Compound; Space group; Functional; Calculated band gap [eV]
potassium aurate (KAuO2); C2/m, #12; DFT-r2SCAN; 1.57